Computed values

| formula | space group | case | theory | calculated E_g^dir [eV] |
|---|---|---|---|---|
| zinc-blende Si₀.₅Ge₀.₅ | No. 216 | - | DFT (PBE) | 1.327 |
| LuScSi₂O₇ | No. 5 | +3.6% equibiaxial strain in (100), other strain components zero | DFT (PBE) | 4.378 |
| Ga6Al2NP7 | Pm | +1.6% biaxial strain in the (100) plane, other dimensions held | DFT (PBE) | 0.710 |
| In₂GaAl₄Sb₇ | No. 44 | - | DFT (PBE) | 0.302 |